DFT results

1. freestanding anatase-phase (I41/amd) TiO$_2$ nanosheet with (101) faces and 6 cation layers, p(2×1), clean surfaces, 1 substitutional Ta at Ti sites with 1 N at O sites per 39 Å² cell, dopants in the surface cation layer: one-shot HSE06 on r²SCAN+rVV10 orbitals and geometries (remark: the same calculation in r2SCAN+rVV10 missed its lab check) segregation energy relative to the film midplane, with E$_{seg}$ < 0 meaning segregation is favourable -0.322 eV per Ta
2. bare β-Si3N4(10-10), recoil ejection of N from the surface, N atom 0.02 Å below the topmost atom, with 3 N-Si bonds to the surface, recoil along the outward surface normal, 1.32 nm² cell, 0 K: RPBE on r²SCAN geometries (remark: not checked against measurements) rigid dissociation energy for loss of neutral N (no atoms relaxed) 9.24 eV
3. cobalt disilicide (Fm$\bar{3}$m), dissolved Bi, chemical-potential range limited by precipitation of the pure elements or by vacancies forming spontaneously, without other compounds as competing phases: RPBE on r²SCAN geometries (remark: the same calculation in r2SCAN missed its lab check; this route is in doubt) activation energy for Si-vacancy-mediated diffusion at equilibrium under Co-rich conditions, referenced to the most stable site 1.77 eV, equilibrium activation energy for diffusion by the Si vacancy mechanism, relative to its most stable site (Si-rich limit) 2.39 eV
4. β-ZrF$_4$ (100) facet, ligand transfer F* + CCl4 → Cl* + CFCl3, which hands Cl to a top Zr atom (originally bonded to 6 F), surface unit cell of 1.54 nm²: ωB97M-V//r²SCAN+rVV10 (remark: r2SCAN+rVV10 missed its lab check on barriers) E$_a$ from the adsorbed state 0.73 eV, transition-state energy vs. reactants at infinite separation 0.19 eV, transition-state energy relative to the adsorbed products 0.33 eV
5. amorphous indium-gallium oxide (2:1 In:Ga), O atom (of a hydroxyl; neighbours In at 2.13 Å (which has 6 O), In at 2.16 Å (6 O); H at 0.985 Å; 0.98 Å from the defect) at interstitial H (charge +1; as a hydroxyl; nearest metals In at 2.5 Å, In at 2.6 Å, In at 2.7 Å, In at 2.7 Å and Ga at 3.2 Å): HSE06 on r²SCAN geometries (remark: such values missed their lab check; a learned potential made the glass) NQCC C_Q for ¹⁷O -5.60 MHz, asymmetry η$_Q$ of the quadrupole coupling tensor 0.56
6. wurtzite ZnO (P63mc), Os on Zn's site, charge +3, spin 1/2, about Cs symmetry, nucleus: Zn with 4 O at 1.95 to 2.08 Å, 3.43 Å from the atom with the most spin: PBEsol on HSE06 geometries eQV_zz/h (⁶⁷Zn) 14.9 MHz, site spin magnetisation (Voronoi-cell integration) 0.011 electrons
7. reaction Ti(N(CH3)2)2Cl* → Ti(N(CH3)2)Cl* + N(CH3)2* on Si/Ti-terminated C54-TiSi2(131) (axes a < b < c): rev-vdW-DF2 (remark: this method missed its lab check) activation energy from the adsorbed reactant 1.10 eV
8. reaction Ir(EtCp)(cod)* → Ir(cyclo[CCH2CH2CHCHCH2CH2CH])(EtCp)* + H* on Ir(111) precovered with 5.6 CO per nm², 1.61 nm² cell, cod: 1,5-cyclooctadiene: r²SCAN+rVV10//rev-vdW-DF2 (remark: the same calculation in rev-vdW-DF2 missed its lab check on clean surfaces' barriers; the barrier may be too high, as the path starts above the reactants' lowest state) activation energy from the adsorbed reactant 0.95 eV, E$_{TS}$(covered) − E$_{TS}$(clean), both relative to the gas phase 0.43 eV
9. clean Si(111)-2×2 with adatoms, band of the symmetric Si-Cl stretch of Cl bonded to Si (mixed with the Si-Si stretch of SiH bonded to two Cl and Si; one mode per cell) at the reacting site after the step SiH2Cl2(g) → SiHCl2* + H* (at an adatom and the nearest rest atom (bare Si and bare Si)), 1.5 nm² cell: r²SCAN+rVV10 (remark: the product may have lower forms) ω$_{harm}$ 534 1/cm, ω$_{harm}$ (D in place of H) 503 1/cm
10. amorphous gallium-zinc oxide (1:2 Ga:Zn), Ga atom (bonded to 4 O; 2.40 Å from the defect) at interstitial H (charge -1; as H on metal; nearest metals Ga at 1.6 Å, Ga at 2.4 Å, Zn at 3.0 Å, Zn at 3.2 Å and Zn at 3.3 Å): r2SCAN (remark: such values missed their lab check; a learned potential made the glass; usually not the lowest form at this charge; includes a lasting rearrangement of the glass) ⁷¹Ga C_Q 19.7 MHz, asymmetry η$_Q$ of the quadrupole coupling tensor 0.73
11. Al,Ta:HfO$_2$, orthorhombic Pbcn, 6.25% Al + 6.25% Ta on cation sites, Hf$_{28}$Al$_2$Ta$_2$O$_{64}$ SQS supercell, one configuration, matched to the polar phase's (001) plane at 0% biaxial strain, own lowest-energy orientation: LDA (remark: not checked against measurements) energy difference from the polar Pca2_1 film, E − E$_{film}$(Pca2_1) 103.1 meV per formula unit
12. monoclinic HfO2(010) between Mo(110) electrodes, O vacancy (4.0 Å into the monoclinic HfO2(010) from the electrode's outer plane; nearest its centre are Hf at 2.1 Å, Hf at 2.2 Å and Hf at 2.3 Å) in a stack: PBEsol on r²SCAN geometries (remark: atoms' shifts narrowly missed their lab check; one small model of the interface) defect-induced O 1s XPS binding energy shift in the initial-state approximation for the one atom of the higher-valued of 2 types located 2.6 Å from the center of the defect 0.14 eV, defect-induced O 1s BE shift in the initial-state approximation (one atom, 2.8 Å from the defect center) 0.06 eV, defect-induced O 1s BE shift in the initial-state approximation (one atom, 3.0 Å from the defect center) -0.02 eV, defect-induced O 1s BE shift in the initial-state approximation (one atom, 3.3 Å from the defect center) 0.01 eV, initial-state contribution to the defect-induced O 1s binding-energy shift ΔE$_B$, averaged over 2 atoms at a distance of 3.5 Å from the defect center -0.01 eV, defect-induced O 1s BE shift in the initial-state approximation (one atom, 3.6 Å from the defect center) 0.00 eV
13. adsorbate-free W (110) facet, surface W atom (bonded to 10 W, and to N of the adsorbate; 0.1 Å above the adsorbate-free surface's top heavy atom) beside intact adsorbed HNMe2, 0.88 nm⁻² coverage: r²SCAN ΔSCF on r²SCAN+rVV10 geometries (remark: its lab check passed, but had no case like this) W 4f7/2 core-level binding energy (CLBE, Fermi-level reference, aligned to one measured peak) 31.33 eV, W 4f7/2 binding energy shift relative to the substrate peak -0.06 eV, initial-state W 4f7/2 chemical shift referenced to the substrate signal 0.11 eV, W 4f7/2 core-level shift from the substrate line (final-state part only) -0.17 eV
14. Al+Nb co-substituted HfO$_2$ with the tetragonal P42/nmc structure (cation-site fractions: 6.25% Al, 6.25% Nb), Hf$_{28}$Al$_2$Nb$_2$O$_{64}$ SQS supercell, one configuration, matched to the polar phase's (001) plane at 0% biaxial strain, own lowest-energy orientation: r²SCAN+rVV10 (remark: this method missed its lab check; the tetragonal cell is distorted, and is tetragonal only on average) energy difference from the polar Pca2_1 film, E − E$_{film}$(Pca2_1) 32.8 meV per formula unit
15. hydroxyl-terminated monoclinic HfO$_2$($\bar{1}$11) with 2.3 terminal and 2.3 bridged OH per nm², band of the antisymmetric C-H stretch of CH3 bonded to Al (2 modes per cell) at the reacting site after the step O-H* + AlMe3 → O-AlMe2* + CH4, 1.3 nm² supercell: r²SCAN+rVV10 (remark: not checked against measurements; the product may have lower forms) IR band intensity per simulation cell (electric field along the surface normal) 9.7 km/mol
16. initially bare ZrN(100), after replacing 1.2 N per nm² by 3 Cl each, surface unit cell of 0.84 nm²: r²SCAN+rVV10 (remark: from a provisional projection) average ICOHP of the Cl-Zr bonds for added Cl coordinated to 1 Zr -4.78 eV, mean ICOBI per Cl–Zr bond, added Cl with 1 Zr neighbors 0.80